Simulation summary

Hf7WO16 [Fm-3m] by r2SCAN0 -> magnetic moment 0.00 Bohr magnetons per atom